Calculated properties

When Hg4STe3 in R3m is calculated with PET-OMAD-S (machine-learned potential), the lowest optical phonon at the zone centre (negative if imaginary) is 11.66 cm⁻¹.
We ran DFT (PBEsol) on KNaTe in P$\bar{6}$2m and found that its mean electron mass is 0.20 electron masses.
When V$_{2}$Ga in I4/mmm is calculated with DFT (PBEsol), the bulk modulus is 173 GPa.
We ran PBEsol+DMFT on MnTeF in P3m1 (remark: not the ground state) and found that its largest lasting moment of a d shell in the paramagnet is 4.786 μB and its largest instantaneous moment of a d shell is 4.810 μB.
We ran DFT-LDA on Hf$_{2}$NbSe$_{2}$Te$_{4}$ in P3m1 (ε_[11$\bar{2}$0] = +0.5%, uniaxial) and found that its density of states within about 0.2 eV of the Fermi level is 0.402 states/eV per atom, its energy relative to the unstrained cell is 0.197 meV/atom and its uniaxial stress, positive in tension is 0.496 GPa.
When Hf2TiPt9 in P-3m1 (-0.75% biaxial strain in the (0001) plane) is calculated with DFT (PBEsol), the volume is 15 Å³ per atom.
We ran LDA+U on LiMn$_{3}$S$_{4}$F$_{2}$ in P$\bar{3}$m1 (ε_[11$\bar{2}$0] = +2%, uniaxial) and found that its net moment is 1.2 μB per atom.
When WCo2 in Immm is calculated with DFT (PBEsol), the energy of formation is 0.0 eV per atom.
We ran r2SCAN meta-GGA on CsScMnCl6 in P312 and found that its net moment is 0.6 μB per atom.
We ran DFT (PBEsol) on CuSc$_{2}$O in R3m and found that its elastic constant C13 is 82.96 GPa, its elastic constant C33 is 194.5 GPa, its elastic constant C44 is 40.96 GPa, its Poisson's ratio (Hill average) is 0.329, its longitudinal speed of sound in a polycrystal is 5.995 km/s and its transverse speed of sound in a polycrystal is 3.027 km/s.
We ran DFT-LDA on Hg$_{2}$Cd$_{4}$SeTe$_{5}$ in P3m1 and found that its energy of formation is -0.3 eV per atom.
We ran HSE06 hybrid DFT on BeZnSTe in R3m (ε_[0001] = +1.6%, uniaxial) and found that its calculated smallest direct gap is 1.660 eV.
We ran HSE06+D3 on SrO4Br2 in Ccce and found that its calculated band gap is 3.5 eV.
When ZrSc$_{2}$Pt$_{3}$Pd$_{3}$In$_{3}$ in Imm2 (+1% equibiaxial strain in (100)) is calculated with PET-MAD-S 1.6 (machine-learned potential) (remark: without LO-TO splitting), the top optical phonon is 212 cm⁻¹.
We ran r2SCAN+SOC on Pd2CuSn in I4/mmm (-4.5% biaxial strain in the (010) plane) and found that its density of states within about 0.2 eV of the Fermi level is 0.313 states/eV per atom, its mean Fermi velocity is 9.819 10⁵ m/s, its energy relative to the unstrained cell is 22.10 meV/atom and its mean in-plane stress, positive in tension is -5.323 GPa.
When RhAl$_{3}$S$_{6}$ in R$\bar{3}$ (ε_[0001] = -0.8%, uniaxial) is calculated with r2SCAN meta-GGA, the lowest optical phonon at the zone centre (negative if imaginary) is 155.4 cm⁻¹, the mean electronic relative permittivity is 9.597 and the long-wavelength refractive index (mean over directions) is 3.098.
When ZrSc$_{3}$Ag$_{4}$Ga$_{4}$ in C2/m is calculated with DFT (PBEsol), the volume is 18 Å³ per atom.
We ran DFT (PBEsol) on GaBP$_{2}$ in P3m1 (-3% equibiaxial strain in (0001)) (remark: without LO-TO splitting) and found that its top optical phonon is 728 cm⁻¹.
When Hg$_{2}$AuCu in P4/mmm is calculated with r2SCAN meta-GGA, the density is 15.20 g/cm³, the mean distance to the nearest neighbour is 2.908 Å, the mean distance from Au to its 12 nearest neighbours is 2.950 Å and the mean distance from Hg to its 12 nearest neighbours is 2.950 Å.
When RbGeH$_{3}$ in R3m (using the CsGeH$_{3}$ cell parameters) is calculated with QSGW, the calculated band gap is 3.9 eV.
When NiCuAs in P4/nmm (on the lattice of NiZnAs) is calculated with GAM, the density of states within about 0.2 eV of the Fermi level is 0.722 states/eV per atom.
When Ti$_{2}$CdN in Cmcm (using the Zr$_{2}$CdN cell parameters) is calculated with DFT (PBEsol), the lowest optical phonon at the zone centre (negative if imaginary) is 38.28 cm⁻¹.
When TiRuRh$_{2}$ in P4/mmm is calculated with LAK, the energy of formation is -0.5 eV per atom.
When VNb in P4/nmm is calculated with DFT (PBEsol), the volume is 15 Å³ per atom.